Calculated properties

| crystal | symmetry | system | functional | remark | ionization potential [eV] | experimental value |
|---|---|---|---|---|---|---|
| Ge2STe | Cm | (010) surface, 8.1 Å film | GGA-PBE | - | 4.9 | - |
| cubic potassium antimonide | No. 225 | (110) surface plane, 8.9 Å film | HSE06@PBE | - | 3.1 | K3Sb (phase not stated): ionisation energy = 2.6 eV (film, effective photoemission threshold of photocathode) |
| hexagonal gallium(II) telluride | - | 2D slab, 4 layers | PBE+D3(BJ) | - | 4.6 | GaTe (C2/m): ionisation energy = 4.95 eV |
| w-boron nitride | No. 186 | (11-20) surface plane, 12.8 Å film | LDA | - | 7.0 | - |
| WSSe | P-3m1 | sheet, 2 layers | HSE | - | 4.9 | - |
| MgHgZnTe3 | No. 156 | (11-20) surface plane, 11.2 Å film | GGA-PBE | - | 5.2 | - |
| Al2NP | P3m1 | (11-20) surface, 3.5 Å film | HSE | - | 6.4 | - |
| cubic barium fluoride | - | (111) surface plane, 7.2 Å film | GGA-PBE | - | 7.2 | - |
| zirconium trisulfide | - | 2D slab | r²SCAN | - | 6.3 | - |
| lacunar spinel Mo4GaS8 | No. 216 | (001) surface plane, 4.8 Å film | r²SCAN+D3(BJ)-ATM | doubtful | 5.0 | - |
| Al2TeSe | - | neutral Te-on-Se antisite in a sheet, 36-atom cell | GGA-PBEsol | doubtful | 5.2 | - |
| Cs2RbI3 | No. 139 | (110) surface plane, 7.5 Å film | HSE06@PBE | - | 6.2 | - |
| ordered Ge0.5Si0.5O2 | No. 65 | (010) surface plane, 6.1 Å film | WC | - | 8.0 | - |
| h-BN-type magnesia | - | (11-20) surface plane, 7.0 Å film | GGA-PBEsol | - | 5.3 | MgO (Fm-3m): ionisation energy = 6.7 eV (MIES) |
| ordered Sr0.5Ca0.5H2 | - | (010)-oriented film, about 14 Å thick (on the ordered crystal's own axes), with Br for the outermost H | SCAN | - | 6.1 | - |
| aluminium niobate | No. 65 | (010) surface plane, 9.9 Å film | GGA-PBE | - | 7.1 | - |